Calculated properties

Crystal; Symmetry; Theory; Hole mass (harmonic mean over directions) [m_e]
GaBN2; P3m1; rMS-RPBEl; 0.673